* ScGeSbTe4 (space group No. 160), neutral Sc_Sb, 28-atom simulation cell, with respect to the elemental phases: r2SCAN (remark: doubtful: it includes the strain energy of another functional's geometry) E_form -3.24 eV
* Sc4YN5 (space group No. 87): r2SCAN calculated band gap 0.43 eV
* ordered Cd0.375Zn0.625S (space group No. 156): HSE06@PBE calculated largest energy gap near the Fermi level 2.328 eV, calculated HOMO-LUMO gap 2.328 eV
* Ti2TaBa3O9 (space group No. 10): PBEsol near-Fermi-level density of states (DOS, window half-width ≈ 0.4 eV) 0.189 states/eV per atom